## CrV$_{11}$B$_8$ [#10]
r2SCAN results
net magnetic moment: 0.00 μB/atom